Computed values

formula & symmetry & theory & cell volume per atom [Å3/atom] \\
\hline
Be$_{3}$HgTe$_{4}$ & P$\bar{4}$3m & HSE06 hybrid DFT & 25 \\